r2SCAN predicts that the HfTi<sub>6</sub>Sn<sub>4</sub>(01-12) surface (R-3m) (outermost layer Sn, subsurface 2 Ti) has a surface energy of 1.45 J m⁻². r2SCAN with HSE06 band edges gives an interstitial hydrogen atom in double perovskite La<sub>2</sub>MgTiO<sub>6</sub> (at the chemical potential limit most favorable to the defect) (remark: further charges may be stable) a formation energy E<sub>f</sub> of the defect with charge +1 for a Fermi level at the top of the valence band of -1.52 eV and a formation energy E<sub>f</sub> of the defect with charge -1 for a Fermi level at the top of the valence band of 6.58 eV. r2SCAN predicts that the Y<sub>2</sub>RhB<sub>10</sub>(100) surface (Pbam) (outermost layer B, subsurface Rh) has a work function of 4.76 eV. HSE06 gives a nitrogen-site vacancy neighboring germanium replacing aluminum in AlN (remark: Ge_Al–v_N(-4) may not be converged) a complex binding energy for (Ge<sub>Al</sub>-V<sub>N</sub>)<sup>-4</sup> formed from Ge<sub>Al</sub><sup>-1</sup> + V<sub>N</sub><sup>-2</sup> + e⁻ (positive means attraction) of 3.46 eV. r2SCAN predicts that a neutral niobium-site vacancy in Nb<sub>3</sub>Te (Pm-3n) (Nb-rich limit) has an E<sub>f</sub> of 1.84 eV. r2SCAN+rVV10 with HSE06 band edges predicts that chlorine replacing sulfur in ZrS<sub>3</sub> (P2<sub>1</sub>/m) (Wyck. 2e, frac. coords [0.74, 0.25, 0.45]) has a (+1/0) CTL above the VBM of 1.86 eV and a (+1/0) CTL below the CBM of 0.12 eV. HSE06 gives the (100) surface plane of Sr2GaWO6 (No. 14) (terminated by a half layer of Ga over O, from the bulk band edges) a valence band maximum below the vacuum level of 3.70 eV. r2SCAN with HSE06 band edges gives an interstitial hydrogen atom in Au<sub>3</sub>SnP<sub>7</sub> (P2<sub>1</sub>/m) a (+1/0) CTL above the VBM of 0.46 eV, a (+1/0) CTL below the CBM of 0.01 eV, a (0/-1) CTL above the VBM of 0.47 eV and a (0/-1) CTL below the CBM of 0.00 eV. HSE06 predicts that the Fe<sub>3</sub>Al<sub>2</sub>Si<sub>3</sub>(010) surface (P-1) (outermost layer Si, subsurface Al, from the bulk band edges) has a valence band maximum below the vacuum level of 4.61 eV. HSE06 gives an interstitial hydrogen atom in IrS<sub>2</sub> (Pnma) a (+1/-1) CTL above the VBM of 0.79 eV and a (+1/-1) CTL below the CBM of 0.35 eV. r2SCAN gives the (001) surface of Ni3PtSi4 (P21/m) (ending in Si over Ni) a work function of 4.72 eV. HSE06 gives the beta-Ga<sub>2</sub>Se<sub>3</sub>(010) surface (outermost layer Se, subsurface GaSe, from the bulk band edges) a conduction band minimum below the vacuum level of 3.83 eV. HSE06 predicts that barium replacing tin in rutile SnO<sub>2</sub> (P4<sub>2</sub>/mnm) has a (+2/+1) CTL above the VBM of 0.74 eV, a (+2/+1) CTL below the CBM of 2.10 eV, a (+1/0) CTL above the VBM of 0.76 eV, a (+1/0) CTL below the CBM of 2.08 eV, a (0/-1) CTL above the VBM of 0.79 eV and a (0/-1) CTL below the CBM of 2.05 eV. HSE06 gives the (010) surface of ScV2O6 (Cm) (ending in ScV2O6 over ScV2O6, from the bulk band edges) a conduction band minimum below the vacuum level of 4.78 eV. r2SCAN predicts that the marcasite RuP<sub>2</sub>(010) surface (outermost layer P, subsurface Ru) has an outward displacement of the outermost P atoms relative to the slab centre of 0.02 Å. HSE06 gives aluminum replacing tin in Ag<sub>2</sub>SnSe<sub>3</sub> (Imm2) a (0/-1) CTL above the VBM of 0.08 eV and a (0/-1) CTL below the CBM of 0.03 eV.